First-principles data

We ran DFT (PBE) on a neutral Ag vacancy (9-fold site) in Zr3Ag4Ge2 (P31m) (27-atom cell, from the pure elements) and found that its E_f is 0.08 eV.

When the (100) surface of hafnium titanium oxide HfTiO4 (#4) (9.7 Å film) is calculated with DFT (PBE), the electron affinity χ is 4.94 eV.

We ran DFT (PBEsol) on the (11-20) surface of scandium indium nitride ScInN2 (#166) (6.5 Å film) and found that its ionization energy is 4.37 eV.

When rocksalt GaN(001) (8.5 Å film) is calculated with PET-OMat-S (machine-learned potential), the surface formation energy is 0.79 J/m².

We ran DFT (PBEsol) on the aluminum indium arsenide AlIn3As4 (#215) and found that its cell volume per atom is 26.8 A^3/atom.

When the (010) surface of potassium sodium chloride K4NaCl5 (#71) (12.3 Å film) is calculated with DFT-LDA (remark: doubtful: it includes the strain energy of another functional's geometry), the surface formation energy is 0.21 J/m².

We ran DFT (PBE) on the (100) surface of Ga3P2As (Imm2) (7.8 Å film) (remark: doubtful: it includes the strain energy of another functional's geometry) and found that its surface formation energy is 0.66 J/m².

When a neutral Al monovacancy in titanium niobium aluminum carbide TiNbAlC (#164) (32-atom cell) is calculated with DFT (PBE), the density of states within about 0.4 eV of the Fermi energy is 0.472 states/eV per atom.

We ran LAK on a neutral Hf interstitial in Hf2SSe2Te (#156) (under +1.2% of biaxial strain in the (0001) plane (on the ordered crystal's own axes), 24-atom cell, from the pure elements) (remark: doubtful: it includes the strain energy of another functional's geometry) and found that its E_f is -0.03 eV.

We ran HSE06@PBE on W2MoS6 (Cm) and found that its calculated lowest direct bandgap is 2.163 eV.

We ran PET-MAD-S 1.6 (machine-learned potential) on Cd6S4TeSe (#8) and found that its Voigt–Reuss–Hill shear modulus is 29.81 GPa, its aggregate Young's modulus Y (VRH) is 77.24 GPa, its maximum zone-centre vibrational frequency of the computational cell is 252.5 cm-1, its ν_VRH is 0.296, its polycrystalline P-wave velocity is 4.023 km/s and its polycrystalline transverse sound velocity is 2.167 km/s.

We ran DFT (PBEsol) on L21 TiRu2Al and found that its cell volume per atom is 13.7 A^3/atom.